First-principles data

| Formula | Space group | System | Theory | Result | measured |
|---|---|---|---|---|---|
| tetragonal GaNaPd2Se4 | I-42d, no. 122 | - | HSE | calculated electronic band gap 1.63 eV | - |
| orthorhombic InO4V(011) surface | Cmcm, no. 63 | - | r²SCAN | E_surf 0.72 J m⁻² | - |
| monoclinic ordered Ge0.75Si0.25O2 | P21/c, no. 14 | - | HSE | calculated electronic band gap 4.44 eV | - |
| triclinic Al3B8Ga3O24Y2 | P1, no. 1 | - | HSE | E_f -2.72 eV atom⁻¹ | - |
| Ba5Ge3 | I4/mcm | (112) surface | r²SCAN | work function 1.89 eV | - |
| tetragonal Ba3O3Pb2(001) surface | I4/mmm, no. 139 | - | r²SCAN | r2SCAN energy change on adsorption of H2 without dissociation -0.09 eV | - |
| valentinite (O3Sb2) | - | - | r2SCANh | calculated electronic band gap 3.26 eV | optical gap = 3.3 eV (orthorhombic) |
| monoclinic CeLa2O10Ti2Y | Pm, no. 6 | - | HSE | calculated electronic band gap 2.31 eV | - |